Calculated properties

HfPd9Sn2 in #123 / DFT-HSE06 / mean density of states in a window of roughly ±0.4 eV centred on EF: 0.169 states/eV per atom / G_Hill: 72.42 GPa / aggregate Young's modulus Y (VRH): 190.2 GPa / C11: 245.7 GPa / C12: 137.3 GPa / C13: 130.2 GPa
CoPd2Zn in #99, +0.75% biaxial strain in the (001) plane / MVS / mean density of states in a window of roughly ±0.2 eV centred on EF: 0.639 states/eV per atom / Fermi-surface average of vF: 3.494 10⁵ m/s / spin polarization ratio near the Fermi energy: -50.13 % / maximum spin magnetic moment on a single atom: 1.943 Bohr magnetons
hexagonal Ni2In in #194 / PBEsol+DMFT / calculated band gap: 0.00 eV
Nb2TiTa2C5 in #160, at 4 GPa / DFT-r2SCAN / lattice parameter a: 3.136 Å / cell parameter along the c axis: 38.31 Å / crystallographic density Dx: 10.01 g/cm^3 / nearest-neighbor distance averaged over all atoms: 2.207 Å / shortest C nearest-neighbour distance: 2.178 Å / longest center-to-vertex distance in the C coordination polyhedron: 2.240 Å